First-principles data

Calculations on the reaction O-[C3H9Si]* + Ta(NtBu)(NMe2)3 → O-Ta(NtBu)(NMe2)2* + [C3H9Si]NMe2 (Ta(NtBu)(NMe2)3 = (tert-butylimido)tris(dimethylamido)tantalum) at a full inhibitor layer of (dimethylamino)trimethylsilane (bound by SiMe3(NMe2) + H* → SiC3H9* + C2H7N; 0.7 per nm²) on methyl-terminated amorphous SiO₂ with residual OH (2.8 Si-CH₃ and 1.4 OH per nm²), a model of SiOCH (1.45 nm² cell) with rev-vdW-DF2//r2SCAN+rVV10 (remark: not checked against measurements; from a constrained structure, not a true saddle; one patch of a glass that a learned potential made; the slab may have a lower form) yield a saddle-point energy relative to the isolated reactants of 1.06 eV and a reaction barrier from the adsorbed state of 1.92 eV.